Calculated properties

## La2PtGa3 (Pmm2)
r2SCAN meta-GGA results
lanthanum 5d density of states at the Fermi energy per eV per lanthanum atom: 1.02
lanthanum 4f density of states at the Fermi energy per eV per lanthanum atom: 0.11
platinum 5d density of states at the Fermi energy per eV per platinum atom: 0.34
gallium 4s density of states at the Fermi energy per eV per gallium atom: 0.026
gallium 4p density of states at the Fermi energy per eV per gallium atom: 0.64

## LaHO (P4/nmm)
r2SCAN meta-GGA results
basal-plane hole effective mass: 1.3 m_e
mh* (∥ c): 0.81 m_e

## RhPd3Sn2 (Pmc2_1)
r2SCAN meta-GGA results
average partial charge on rhodium by Bader partitioning: -0.43 e
average partial charge on palladium by Bader partitioning: -0.38 e
average partial charge on tin by Bader partitioning: 0.79 e

## AcFeO3 (Pm-3m)
r²SCAN+U results
Fe–O nearest-neighbor distance: 1.99 Å
Ac–O nearest-neighbor distance: 2.81 Å